DFT results

Crystal & Method & Energy relative to the Pbcn structure [meV/atom] \\
\hline
cubic zirconia & GGA-PBEsol & -6.77 \\